First-principles data

| Compound | Space group | Case | Method | Wire-grid polarisation extinction ratio for 248 nm light [dB] | Pass-axis transmittance of the wire grid at 248 nm [%] |
|---|---|---|---|---|---|
| RhCdBi | F$\bar{4}$3m | - | Meep, on r2SCAN+rVV10 | 24.4 | 44 |
| Bi$_{4}$GeSe$_{7}$ | P$\bar{3}$m1 | - | Meep, on r2SCAN with the gap of HSE06 | 18.9 | 52 |
| Cu4Co3GaO8 | R-3m | - | Meep, on r2SCAN+U with the gap of HSE06 | 51.2 | 41 |
| MnAl$_{6}$C$_{4}$ | P$\bar{3}$m1 | gap: HSE06, wavelength: 248, period: 100, width: 30, height: 150 | Meep, on r2SCAN | 44.3 | 36 |
| delafossite AgRhO$_{2}$ | - | gap: HSE06, wavelength: 248, period: 100, width: 30, height: 150 | Meep, on r2SCAN with the gap of HSE06 | 44.6 | 41 |
| Sr$_{4}$Ca$_{5}$MgTe$_{10}$ | R$\bar{3}$m | - | Meep, on r2SCAN with the gap of HSE06 | 57.5 | 40 |
| YSc$_{2}$Au$_{6}$ | Immm | - | Meep, on r2SCAN | 34.8 | 44 |
| V$_{2}$WO$_{8}$ | Pmmn | - | Meep, on r2SCAN+U with the gap of HSE06 | 28.9 | 45 |
| CuCoO$_{2}$ | C2/m | - | Meep, on r2SCAN+U with the gap of HSE06 | 9.8 | 64 |
| LiBa$_{3}$Ru$_{2}$O$_{9}$ | Cmcm | - | Meep, on r2SCAN with the gap of HSE06 | 8.5 | 69 |
| chalcopyrite LiInTe$_{2}$ | I$\bar{4}$2d | - | Meep, on r2SCAN+rVV10 with the gap of HSE06 | 42.5 | 43 |
| ordered Zr$_{0.75}$Ti$_{0.25}$Ta$_{4}$N$_{6}$ | P312 | - | Meep, on r2SCAN | 62.5 | 41 |